- Al(iPr-amd)I2 adsorbed on Al/Cu-terminated θ-CuAl2(101), iPr-amd: N,N'-diisopropylacetamidinate: rev-vdW-DF2 (remark: this method missed its lab check on binding energies; some starts fell apart, so it may be short-lived) ΔG$_{ads}$ (harmonic approximation, 200 °C, 10 Pa) 0.28 eV, ΔG$_{ads}$ (harmonic approximation, 300 °C, 10 Pa) 0.60 eV, ΔG$_{ads}$ (harmonic approximation, 400 °C, 10 Pa) 0.92 eV
- Si at the Σ7 (321)[-111] symmetric tilt grain boundary in bcc W, substituting for W, 2.66 solute atoms per nm²: LAK + Landauer transport (remark: the same calculation in r2SCAN missed its lab check on pure metals' clean boundaries; may not be converged) additional specific resistance due to the solute 0.55 fΩ m², specific resistance (resistance × area) 1.92 fΩ m², average electron reflection coefficient 58.2 %, ballistic Landauer conductance per unit area 0.3028 ×10¹⁵ S/m²
- HfO$_2$(001) (monoclinic, clean surface), Si atom (in H7NSi3; bonded to 3 H and N) of reacted trisilylamine (split into H8NSi3 (on Hf and O) and H (on Hf)), coverage 0.95 per nm²: HSE06 ΔSCF on r2SCAN+rVV10 geometries (remark: not checked against measurements; the surface is metastable, as it has a lower form; other products may be lower) shift in Si 2p3/2 binding energy from that of Si bonded to 3 H and N in SiH$_3$(NSi$_2$H$_6$) vapor -0.73 eV
- an extra Zr atom in amorphous InGaZnO4, charge +4, mean over cells: r²SCAN (remark: a learned potential made the glass) atoms-in-molecules charge of Zr in the pre-migration state 2.69 e, net spin moment at the start of migration 0.0 μB, d$_{min}$(Zr–X), X = any atom, migration initial state 1.99 Å, network deformation energy of the glass in the initial configuration of the diffusion hop 7.44 eV
- breaking of the Si-O bond of SiF$_3$-OH with H$_3$PO$_4$ as the aqueous etchant, 3 further explicit waters, etchant at 1 mol/L, associative path: PBE0-D3(BJ)/SMD//B3LYP-D4 (remark: this method missed its lab check; rough, as its top isn't a saddle) Gibbs free energy barrier at 25 °C (largest rise from the reactants or any preceding minimum) 40.7 kJ mol⁻¹, log10 of the per-bond transition state theory rate in s⁻¹ at 25 °C in 1 M etchant 5.7
- one He atom on free-standing monolayer 1H-MoS2 with a vacancy of one Mo and all its six S neighbours, at the transition state for passing through: HSE06-D3(BJ) on r2SCAN+rVV10 geometries total magnetic moment μ$_{tot}$ (spin contribution) 6 μB, theoretical Γ-point energy gap E$_g$ in a supercell with 74 sheet atoms 0.91 eV
- alpha-Al$_2$O$_3$, (La$_{\mathrm{Al}}$–Zn$_{\mathrm{Al}}$) defect complex, in its lowest form at each charge: HSE (remark: not checked against measurements) defect relaxation volume in charge state -1 at E$_F$ = E$_{VBM}$ 22.9 Å³, relaxation volume at charge -1, Fermi level at the bottom of the conduction band 14.7 Å³, change in formation energy per unit tensile biaxial strain in the (001) plane for charge state -1 with the Fermi level at the valence band maximum -845 meV/%, lowest slope of formation energy vs. tensile strain among defect orientations, uniaxial stress along [100], charge -1, Fermi level at the valence band maximum -323 meV/%, upper limit over orientations of the formation energy vs. tensile strain slope, uniaxial stress along [100], charge -1, Fermi energy at the valence band edge -275 meV/%
- Ge vacancy near the interface of pseudomorphic Ge on Si(001), 5.1 Å into the Ge from interface 1, at a site bonded to 4 Ge, Fermi level at the VBM of Ge, against Ge: HISS (remark: one site in one model; not checked against measurements) E$_{form}$(q = 0) 2.48 eV, E$_{form}$(q = -1) 2.70 eV, E$_{form}$(q = -2) 3.20 eV
- am-In$_2$O$_3$, O atom (bonded to 4 In; 3.20 Å from the defect) at an O vacancy holding one H (charge +1; as H on metal; the missing O was bonded to 4 In; nearest metals In at 2.0 Å, In at 2.1 Å, In at 2.2 Å, In at 2.9 Å and In at 3.5 Å): r²SCAN (remark: such values missed their lab check; a learned potential made the glass) ¹⁷O C_Q 2.90 MHz, quadrupolar asymmetry parameter η$_Q$ 0.33
- silicon (100)-(2×1) whose dimers each hold one OH and one hydrogen, with all OH on the same side of the row, etch step (*Si)2(*SiH)Si(OH) + HF(g) + HF(g) → (*Si)2SiF(OH) + *SiH2 + HF(g) (HF breaking the Si-Si dimer bond, with a second HF as the proton's relay), 1.18 nm² cell: transition-state theory on HSE06-D3(BJ)//r2SCAN+rVV10 (remark: r2SCAN+rVV10 missed its lab check on barriers; a higher saddle may lie on the way; the surface is metastable, as it has a lower form) log10 k$_{ads}$→TS (s⁻¹) at 25 °C, adsorbed state as reactant -19.7, log10 k$_{ads}$→TS (s⁻¹) at 250 °C, adsorbed state as reactant -5.4, log10 k$_{ads}$→TS (s⁻¹) at 600 °C, adsorbed state as reactant 2.3
- gaseous Pt(CO)2(PMe3), name: dicarbonyl(trimethylphosphine)platinum: binary-encounter-Bethe (BEB) theory on G0W0 levels//ωB97X-D3(BJ) (remark: not checked against measurements) maximum total ionisation cross section by electron impact 27.1 Å², electron energy at the ionization cross section maximum 74 eV
- gallium zinc oxide (amorphous, 5 Ga per 1 Zn), O atom (bonded to 2 Ga and 1 Zn at 1.81 to 1.96 Å), defect-free, quenched sample 6: r2SCAN with semicore states (remark: such values missed their lab check; a learned potential made the glass) ¹⁷O C_Q 5.24 MHz